crystal & space group & functional & volume [Å3/atom] \\
\hline
MnFe2Co8Ni & Cmm2 & DFT (PBE) & 11.2 \\